Calculated properties

Calculations on an O atom (bonded to 1 In, 1 Ga and 1 Zn; 3.14 Å from the defect) at an O vacancy (charge 0; the missing O was bonded to 3 In; nearest metals In at 1.9 Å, In at 2.0 Å, In at 2.1 Å, Zn at 2.9 Å and Ga at 3.4 Å) in InGaZnO$_{4}$ (amorphous, quench rate = 3 K/ps) with r²SCAN (remark: such values missed their lab check; a learned potential made the glass) yield a ¹⁷O quadrupole coupling C_Q (eQV_zz/h) of 4.00 MHz and a quadrupolar asymmetry of 0.43. With HSE06 on r2SCAN geometries, we obtain for an O atom (bonded to 2 In and 1 Ga at 1.86 to 2.13 Å) in amorphous In-Ga-Zn-O (In:Ga:Zn = 4:1:1) (no defects, quench #1) (remark: such values missed their lab check; a learned potential made the glass) a ¹⁷O quadrupole coupling C_Q (eQV_zz/h) of 3.48 MHz. Calculations on an O atom (neighbours Ga at 1.82 Å (which has 4 O), Zn at 1.88 Å (4 O), Zn at 2.01 Å (4 O), Ga at 2.22 Å (5 O); 3.53 Å from the defect) at an O vacancy (charge +2; the missing O was bonded to 2 In and 2 Zn; nearest metals Zn at 1.8 Å, Zn at 2.1 Å, In at 2.3 Å, In at 2.7 Å and Ga at 3.3 Å) in amorphous In-Ga-Zn-O (In:Ga:Zn = 2:1:1) with r²SCAN (remark: such values missed their lab check; a learned potential made the glass; includes a lasting rearrangement of the glass; the sign means little, as η is near 1) yield a ¹⁷O quadrupole coupling C_Q (eQV_zz/h) of -2.28 MHz and a quadrupolar asymmetry of 0.98. With r²SCAN, we obtain for an O atom (bonded to 3 In; 3.24 Å from the defect) at interstitial H (charge -1; as H on metal; nearest metals Zn at 1.8 Å, In at 2.0 Å, In at 2.1 Å, Zn at 3.2 Å and In at 3.3 Å) in amorphous In-Ga-Zn-O (In:Ga:Zn = 10:1:1) (remark: such values missed their lab check; a learned potential made the glass; usually not the lowest form at this charge) a ¹⁷O quadrupole coupling C_Q (eQV_zz/h) of 5.73 MHz and a quadrupolar asymmetry of 0.23. Calculations on an O atom (bonded to 3 In and 1 Zn at 1.99 to 2.27 Å) in amorphous In-Ga-Zn-O (In:Ga:Zn = 3:2:1) (no defects, quench #2) with HSE06 on r2SCAN geometries (remark: such values missed their lab check; a learned potential made the glass) yield a ¹⁷O quadrupole coupling C_Q (eQV_zz/h) of 1.86 MHz. Calculations on an O atom (bonded to 3 In and 1 Zn; 3.51 Å from the defect) at an O vacancy holding one H (charge -1; as H on metal; the missing O was bonded to 1 In and 3 Zn; nearest metals Zn at 1.8 Å, Zn at 2.2 Å, In at 2.3 Å, Zn at 2.5 Å and Zn at 3.1 Å) in amorphous In-Zn-O with In:Zn = 1:5 with LAK on r2SCAN geometries (remark: such values missed their lab check; a learned potential made the glass; it may ionize in a larger cell; metals trap two of the electrons, and in HSE06 such forms are almost never as stable as charge +1) yield a ¹⁷O quadrupole coupling C_Q (eQV_zz/h) of 2.39 MHz. Calculations on an O atom (bonded to 1 In, 1 Ga and 2 Zn; 3.85 Å from the defect) at an O vacancy holding two H (charge +2; as one H on metal and a hydroxyl; the missing O was bonded to 1 In and 3 Zn; nearest metals Zn at 2.0 Å, Zn at 2.0 Å, In at 2.1 Å, Zn at 2.4 Å and Zn at 3.6 Å) in amorphous In-Ga-Zn-O (In:Ga:Zn = 1:1:2) with HSE06 on r2SCAN geometries (remark: such values missed their lab check; a learned potential made the glass) yield a ¹⁷O quadrupole coupling C_Q (eQV_zz/h) of 2.32 MHz. With r²SCAN, we obtain for an O atom (bonded to 3 Ga; 2.93 Å from the defect) at an O vacancy (charge 0; the missing O was bonded to 1 In and 2 Ga; nearest metals In at 1.5 Å, Ga at 1.8 Å, Ga at 2.5 Å, Ga at 3.4 Å and Ga at 3.7 Å) in amorphous In-Ga-O with In:Ga = 1:5 (remark: such values missed their lab check; a learned potential made the glass) a ¹⁷O quadrupole coupling C_Q (eQV_zz/h) of 5.13 MHz and a quadrupolar asymmetry of 0.47. Calculations on an O atom (bonded to 1 Ga and 2 Zn; 3.41 Å from the defect) at interstitial H (charge -1; as H on metal; nearest metals Zn at 1.6 Å, Zn at 1.6 Å, In at 2.7 Å, Zn at 3.1 Å and Zn at 3.2 Å) in amorphous In-Ga-Zn-O (In:Ga:Zn = 1:3:6) with r²SCAN (remark: such values missed their lab check; a learned potential made the glass; usually not the lowest form at this charge; includes a lasting rearrangement of the glass) yield a ¹⁷O quadrupole coupling C_Q (eQV_zz/h) of 6.12 MHz and a quadrupolar asymmetry of 0.25. With HSE06 on r2SCAN geometries, we obtain for an O atom (bonded to 1 In and 3 Zn; 3.04 Å from the defect) at interstitial H (charge -1; as a hydroxyl; nearest metals Zn at 2.4 Å, Zn at 2.5 Å, Zn at 2.5 Å, Ga at 2.7 Å and In at 2.8 Å) in amorphous In-Ga-Zn-O (In:Ga:Zn = 5:1:6) (remark: such values missed their lab check; a learned potential made the glass; it may ionize in a larger cell; metals trap two of the electrons, and in HSE06 such forms are almost never as stable as charge +1; includes a lasting rearrangement of the glass) a ¹⁷O quadrupole coupling C_Q (eQV_zz/h) of -5.01 MHz. Calculations on an O atom (bonded to 1 In and 2 Ga; to 2 In and 1 Ga without the defect; 2.46 Å from the defect) at interstitial H (charge -1; as H on metal; nearest metals In at 1.8 Å, In at 2.2 Å, Ga at 2.9 Å, In at 3.0 Å and Zn at 3.7 Å) in amorphous In-Ga-Zn-O (In:Ga:Zn = 3:1:1) with HSE06 on r2SCAN geometries (remark: such values missed their lab check; a learned potential made the glass; usually not the lowest form at this charge; includes a lasting rearrangement of the glass) yield a ¹⁷O quadrupole coupling C_Q (eQV_zz/h) of 5.28 MHz. With LAK on r2SCAN geometries, we obtain for an O atom (bonded to 2 In and 1 Ga at 1.86 to 2.10 Å) in amorphous In-Ga-Zn-O (In:Ga:Zn = 2:2:1) (no defects, quench #6) (remark: such values missed their lab check; a learned potential made the glass) a ¹⁷O quadrupole coupling C_Q (eQV_zz/h) of 4.46 MHz.